{"formula": "Y3ScSn2C", "sg": "Immm", "xc": "r²SCAN", "L* (CIELAB colour)": 75, "color coordinate a*": -1, "color parameter b*": 10, "C* value in CIELAB color space": 10}
{"formula": "Y5CS5", "sg": "C2/m", "xc": "r²SCAN", "L* (CIELAB colour)": 54, "color coordinate a*": -4, "color parameter b*": 7, "C* value in CIELAB color space": 8}
{"formula": "AuHfN", "sg": "R-3m", "xc": "r²SCAN", "L* (CIELAB colour)": 79, "color coordinate a*": -8, "color parameter b*": 15, "C* value in CIELAB color space": 17}
{"formula": "V6PdGe", "sg": "Pm-3", "xc": "r²SCAN", "L* (CIELAB colour)": 83, "color coordinate a*": 0.00, "color parameter b*": 3, "C* value in CIELAB color space": 3}
{"formula": "YPd2Sn2", "sg": "I4/mmm", "xc": "r²SCAN", "L* (CIELAB colour)": 71, "color coordinate a*": 5, "color parameter b*": 6, "C* value in CIELAB color space": 8}
{"formula": "Ba2RhPdGa6", "sg": "R-3m", "xc": "r²SCAN", "L* (CIELAB colour)": 80, "color coordinate a*": -3, "color parameter b*": 2, "C* value in CIELAB color space": 4}
{"formula": "SrMn2O6", "sg": "P-31m", "xc": "r²SCAN+U", "L* (CIELAB colour)": 46, "color coordinate a*": -6, "color parameter b*": -3, "C* value in CIELAB color space": 7}
{"formula": "Ca2Cu5Au5", "sg": "Pmmm", "xc": "r²SCAN", "L* (CIELAB colour)": 83, "color coordinate a*": 2, "color parameter b*": 8, "C* value in CIELAB color space": 8}
{"formula": "BaMgGaGe2", "sg": "I-4m2", "xc": "r²SCAN", "L* (CIELAB colour)": 77, "color coordinate a*": -3, "color parameter b*": -6, "C* value in CIELAB color space": 6}
{"formula": "NdRu4P12", "sg": "Im-3", "xc": "r²SCAN", "L* (CIELAB colour)": 72, "color coordinate a*": 1, "color parameter b*": 0.00, "C* value in CIELAB color space": 1}
{"formula": "Co3InB", "sg": "Pm-3m", "xc": "r²SCAN", "L* (CIELAB colour)": 76, "color coordinate a*": 0.00, "color parameter b*": 12, "C* value in CIELAB color space": 12}
{"formula": "La2Y2Rh3", "sg": "I2_13", "xc": "r²SCAN", "L* (CIELAB colour)": 78, "color coordinate a*": 0.00, "color parameter b*": 0.00, "C* value in CIELAB color space": 0.00}
{"formula": "ScPd2Al4", "sg": "Pnma", "xc": "r²SCAN", "L* (CIELAB colour)": 77, "color coordinate a*": 2, "color parameter b*": 0.00, "C* value in CIELAB color space": 2}
{"formula": "Pt7Ge2Sb", "sg": "I4/mmm", "xc": "r²SCAN", "L* (CIELAB colour)": 81, "color coordinate a*": 2, "color parameter b*": 5, "C* value in CIELAB color space": 5}
{"formula": "V2PtC", "sg": "P6_3/mmc", "xc": "r²SCAN", "L* (CIELAB colour)": 85, "color coordinate a*": -1, "color parameter b*": 9, "C* value in CIELAB color space": 9}
{"formula": "SrNiGe2", "sg": "R-3m", "xc": "r²SCAN", "L* (CIELAB colour)": 70, "color coordinate a*": 1, "color parameter b*": 6, "C* value in CIELAB color space": 6}